Bi3HfNbO9 in P21 by r2SCAN meta-GGA -> hole effective mass along a 1.7 m0, hole effective mass along the b axis 4.2 m0
CsCuO in Cmcm by r2SCAN+rVV10 -> effective mass of holes in the c direction 0.29 m0, hole effective mass along the b axis 7.1 m0, hole effective mass along a 9.6 m0
Ba3S4Br2 in C2/c by r2SCAN+rVV10 -> effective mass of holes at 25° to the ab-plane normal 1.2 m0, effective mass of holes in the [10−1] direction 2.6 m0, hole effective mass along the b axis 8.5 m0
CsKIn2I8 in R-3 by r2SCAN+rVV10 -> m* of holes parallel to the (001) plane 3.5 m0, effective mass of holes in the c direction 4.3 m0
Li2V2O3(PO4)2 in P21212 by r2SCAN meta-GGA -> hole effective mass along the b axis 8.1 m0, hole effective mass along a 15 m0, effective mass of holes in the c direction 32 m0
Cs3NbH8 in Cm by r2SCAN meta-GGA -> hole effective mass along the b axis 4.1 m0, effective mass of holes along c* 6.5 m0, hole effective mass along a 39 m0
Tl2Ge2S5 in C2/c by r2SCAN+rVV10 -> hole effective mass along the b axis 1.0 m0, mh at 18° to [001] 1.6 m0, mh at 18° to the (100) plane normal 3.1 m0
Gd3BiO3 in C2/m by r2SCAN meta-GGA -> hole effective mass along the b axis 0.12 m0, effective mass of holes at 24° to the ab-plane normal 3.2 m0, hole effective mass mh* at 24° from [100] 8.8 m0
BaSiS3 in C2/c by r2SCAN+rVV10 -> effective mass of holes at 8° to the ab-plane normal 1.0 m0, hole effective mass along the b axis 2.5 m0, hole effective mass mh* at 8° from [100] 2.9 m0
BN (boron nitride) in P63/mmc by r2SCAN+rVV10 -> m* of holes parallel to the (001) plane 0.74 m0, effective mass of holes in the c direction 1.5 m0
ZnGaAlTe2Se2 in P1 by r2SCAN+rVV10 -> hole eff. mass (15° from [1−11]) 0.21 m0, hole effective mass mh* at 7° from [100] 1.1 m0, hole effective mass at 18° from the normal to the ac plane 7.4 m0
YTa3O9 in Pnma by r2SCAN meta-GGA -> effective mass of holes in the c direction 2.0 m0, hole effective mass along a 2.4 m0, hole effective mass along the b axis 2.8 m0